| Compound | Space group | Case | Functional | Remark | Principal component of A(¹⁷O) with the smallest absolute value [MHz] | ¹⁷O A-tensor eigenvalue of intermediate magnitude [MHz] | Principal component of A(¹⁷O) with the largest absolute value [MHz] | Core-polarisation term of the isotropic ¹⁷O HFCC [MHz] |
|---|---|---|---|---|---|---|---|---|
| α-Al2O3 | R-3c, No. 167 | pair made of H at an interstitial site and substitutional Zn on the Al site, charge +1, spin 1/2, about C1 symmetry, nucleus: O with 4 Al at 1.88 to 2.04 Å, 2.45 Å from the atom with the most spin | HSE06 | - | 5.67 | 5.80 | -79.9 | 23.8 |
| monoclinic HfO2 | P21/c | C on O's site next to Nb on Hf's site, charge 0, spin 1/2, on the O site with 4 Hf at a mean 2.20 Å, about C1 symmetry, nucleus: O with 1 Nb at 2.03 Å and 2 Hf at 2.08 to 2.13 Å, 2.73 Å from the atom with the most spin | HSE06 | this charge is never the stable one | -3.24 | -3.92 | -12.3 | 2.03 |